With r2SCAN, we obtain for B1 P1 Zr2 (R-3m) a formation energy of -1.13 eV per atom.